First-principles data

PBEsol run on monoclinic HgCu4P2 (space group C2/m, no. 12) finished: atomic volume = 17.0 Å³ per atom
PBEsol run on TlI3 (space group Pnma), (001) surface, 14.4 Å film finished: surface energy σ = 0.09 J m⁻²
r2SCAN run on monoclinic InAl4P5 (space group Cm, no. 8), Mg_In center, 1 out of 5 finished: substitution energy E_sub = 0.48 eV
PBEsol run on tetragonal Y2Ir3PdGa4 (space group P-4m2, no. 115), V_Ga[0] center (site 1 of 3), supercell size: 30 atoms, reference: pure elements finished: defect formation energy = 1.51 eV
WC run on cubic PdHg (space group P2_13, no. 198), (001)-oriented surface, film 10.4 angstroms in thickness finished: workfunction = 4.17 eV
HSE06 run on EuHBr (space group P4/nmm), (100) surface, 6.1 Å film finished: CBM depth below vacuum = 1.56 eV
r2SCAN run on rhombohedral CrB2 (space group R-3m, no. 166), (11-20)-oriented surface, film 7.2 angstroms in thickness finished: density of states N(E) averaged over approximately EF ± 0.2 eV = 0.324 states/eV per atom, spin polarization near EF = 31.78 %, largest single-site spin moment (m_max) = 1.835 Bohr magnetons
r2SCAN run on monoclinic SnGeSe2 (space group P2_1/c, no. 14), 2D form, 2-layer slab finished: directionally averaged hole effective mass (harmonic mean) = 0.275 mₑ
r²SCAN+rVV10 run on Ti2AlC MAX phase, Au_Ti center, 1 out of 16 finished: density of states N(E) averaged over approximately EF ± 0.4 eV = 0.462 states/eV per atom
LDA run on beta-B3Si, Tl_Si center (site 1 of 2), 1 out of 16 (remark: doubtful: it includes the strain energy of another functional's geometry) finished: substitution energy E_sub = 2.87 eV
HSEsol run on orthorhombic Y2Pd4CuGa3 (space group C222, no. 21) finished: density of states N(E) averaged over approximately EF ± 0.4 eV = 0.389 states/eV per atom
PBEsol run on orthorhombic In7Sn5 (space group Pmm2, no. 25) finished: bulk modulus B0 = 48 GPa
PBEsol run on monoclinic AuCu7Sn8 (space group P2/m, no. 10), V_Cu[0] center (site 4 of 5), periodic cell with 32 atoms finished: density of states N(E) averaged over approximately EF ± 0.4 eV = 0.344 states/eV per atom
HSEsol run on SrLaVO4 (space group Cmcm) finished: net magnetic moment μ = 0.29 μ_B/atom
HSE06+D3 run on rhombohedral SiBiTe3 (space group R-3, no. 148), 2D form, 1 layer thick finished: CBM depth below vacuum = 3.73 eV
PBEsol run on tetragonal YInV2O8 (space group I-4m2, no. 119), (100)-oriented surface, film 10.5 angstroms in thickness finished: surface energy σ = 0.51 J m⁻²